Calculated properties

[transition-state theory on rev-vdW-DF2 with r2SCAN+rVV10's prefactor] lone N adatom on the bare (010) face of NiSi (space group No. 62 in the Pnma setting, b shortest) (remark: the same calculation in r2SCAN+rVV10 missed its lab check on barriers; probably depends on the cell's size; the thin slab distorts; the surface is metastable, as it has a lower form): rate per path of hopping in the second easiest direction (25 °C) = 2.2e-23 s⁻¹, rate per path of hopping in the second easiest direction (100 °C) = 3.4e-16 s⁻¹, rate per path of hopping in the second easiest direction (250 °C) = 5.3e-08 s⁻¹, rate per path of hopping in the second easiest direction (400 °C) = 0.0019 s⁻¹
[r²SCAN] Rh in #225, cleavage along a (111) plane decorated with H interstitials, 15.99 H per nm² or 1 per primitive cell of the plane, neutral cell, cut between atomic planes 2.19 Å apart (remark: not checked against measurements): relaxed work of separation (both faces together) = 2.51 J/m²
[r²SCAN] cubic O3Y2, substitutional Ge on the Y site, on the Y site with 6 O neighbours at a mean 2.28 Å, net spin 1 μB at charge 0 and 0 μB at charge -1 (remark: one charge is never the lowest (negative U); this method missed its lab check): transition level above valence band (0/-1) = 2.40 eV, transition level below conduction band (0/-1) = 2.27 eV
[r2SCAN+rVV10 on rescaled r2SCAN geometries] CZr in #225, O bound to the Zr vacancy, O next to 5 Zr, host C displaced off the lattice sites, including the vacancy's formation, O taken from H2O with release of H2, removed Zr referred to the pure element (remark: not checked against measurements): solution energy (without zero-point energy) = 4.92 eV, solution energy (with zero-point energy from r2SCAN) = 4.68 eV
[r2SCAN+rVV10 on rescaled rev-vdW-DF2 geometries] subsurface N interstitial in CoSi(100) (Co/Si termination), 1.3 N atoms/nm², most stable site up to 2.15 Å deep (remark: the same calculation in rev-vdW-DF2 missed its lab check on pure metals; the slab may have a lower magnetic state): energy relative to N on the surface = 1.75 eV
[PBEsol ΔSCF on r2SCAN+rVV10 geometries] hydroxylated monoclinic HfO2(-111), with 2.3 terminal OH and 2.3 bridging OH per nm², N atom (bonded to 2 C and Hf; one of 4 alike) of intact adsorbed Hf(NEt2)4, coverage 0.57 per nm² (remark: not checked against measurements; at best metastable, as a reacted form is lower): core-level N 1s binding-energy shift (relative to N bonded to 2 C and Hf in gaseous Hf(NEt2)4) = -0.61 eV
[r²SCAN] amorphous mixed oxide of indium, gallium and zinc in the atomic proportions 5:1:6, O atom (bonded to 1 In and 3 Zn; 3.30 Å from the defect) at an O vacancy with one H 2.4 Å away (charge -1; as H on metal; the missing O was bonded to 1 In and 2 Zn; the metals nearest to the vacant site are Zn at 1.5 Å, Zn at 1.6 Å, In at 2.4 Å, Zn at 2.8 Å and Zn at 2.9 Å) (remark: not checked against measurements; a learned potential made the glass; it may ionize in a larger cell; metals trap two of the electrons, and in HSE06 such forms are almost never as stable as charge +1; without the cell's charged background, about 0.2 eV higher per unit of positive charge; with the core hole its sign may differ): initial-state O 1s binding-energy shift (relative to its element's mean in the defect-free film) = -0.23 eV, initial-state O 1s binding-energy shift (relative to the same atom without the defect) = -0.01 eV
[G0W0@ωB97X-D3(BJ)//ωB97X-D3(BJ)] gaseous Ti(NMe2)4, name: tetrakis(dimethylamido)titanium (TDMAT) (remark: not checked against measurements): binding energy of occupied level 7 (counted from the highest, with levels of like energy grouped) = 13.5 eV, binding energy of occupied level 8 (counted from the highest, with levels of like energy grouped) = 14.7 eV, binding energy of occupied level 9 (counted from the highest, with levels of like energy grouped) = 15.0 eV, binding energy of occupied level 10 (counted from the highest, with levels of like energy grouped) = 15.4 eV, binding energy of occupied level 11 (counted from the highest, with levels of like energy grouped) = 15.7 eV, binding energy of occupied level 12 (counted from the highest, with levels of like energy grouped) = 19.5 eV
[HISS] interstitial H near the Si(111)/Si3N4 interface, 3.1 Å into the amorphous Si3N4 from interface 2, bonded to 2 Si at charge +1, bonded to 1 Si at charge -1, Fermi level at the VBM of Si, against H2 molecules (remark: one site in one model; the H stays a proton, with its electrons on the stack's own atoms; not converged with the cell's size; not checked against measurements): formation energy (charge 0) = -0.82 eV
[PBEsol on HSE06 geometries] GaN, W interstitial, charge +1, spin 1/2, about Cs symmetry, nucleus: Ga with 4 N at 1.89 to 1.98 Å and 1 W at 2.57 Å, 2.57 Å from the atom with the most spin: quadrupole coupling eQVzz/h of ⁶⁹Ga = -27.0 MHz, net spin on the atom (in its Voronoi cell) = 0.011 electrons
[rev-vdW-DF2] OH/H-terminated AlN(10-10) (one OH on each surface Al, one H on each surface N), band of the bend of NH bonded to three Al (the lower in wavenumber of 2 such; one mode per cell) at the reacting site before the step O-H* + HfCl4 → O-HfCl3* + HCl, 0.9 nm² cell (remark: not checked against measurements): infrared intensity (per cell, field normal to the surface) = 0.3 km/mol
[r2SCAN ΔSCF on r2SCAN+rVV10 geometries] α-cristobalite SiO2(101) slab terminated by 2.4 Me3SiO and 2.4 OH groups per nm² of surface, C atom (in C5H5F3O2; bonded to 3 F and C) of reacted trifluoroacetylacetone (enol) (turned into C6H8F3O2 (with CH3 from the slab, on Si)), coverage 0.61 per nm² (remark: not checked against measurements; one of several forms of this termination; other products may be lower): core-level C 1s binding-energy shift (relative to C bonded to 3 F and C in gaseous Htfac) = -1.54 eV, initial-state part of the C 1s shift (relative to C bonded to 3 F and C in gaseous Htfac) = -0.70 eV, final-state (screening) part of the C 1s shift (relative to C bonded to 3 F and C in gaseous Htfac) = -0.84 eV